Simulation summary

antifluorite dirhodium phosphide
functional: DFT-r2SCAN
density: 9.408 g/cm³
mean distance to the nearest neighbour: 2.385 Å
lattice constant a: 5.509 Å
mean distance from the P site to its 8 nearest neighbours: 2.385 Å
lab value: density 9.13 g/cm³ (cubic), a = 5.498 Å (C1, powder, X-ray diffraction)

cubic silver fluoride (AgF) in Pm-3m, ε_biax = +1% in the (001) plane
functional: DFT-PBEsol
density: 8.119 g/cm³
mean distance to the nearest neighbour: 2.564 Å
shortest distance from F to its first shell of neighbours: 2.564 Å
longest distance from F to its first shell of neighbours: 2.564 Å
strain normal to the (001) plane: -1.202 %
lab value: unstrained AgF (rock salt (B1), Fm-3m): density 7.076 g/cm³

KGeAsCl2 in P-6m2
functional: DFT-PBE
density: 2.824 g/cm³
mean distance to the nearest neighbour: 2.696 Å
lattice constant a: 4.447 Å
lattice constant c: 8.843 Å
mean distance from the Ge site to its 5 nearest neighbours: 2.579 Å

cubic indium monosulfide (InS) in Fm-3m
functional: DFT-PBEsol
density: 5.590 g/cm³
mean distance to the nearest neighbour: 2.794 Å
lattice constant a: 5.588 Å
mean distance from the In site to its 6 nearest neighbours: 2.794 Å
lab value: InS (Pnnm): density 5.18 g/cm³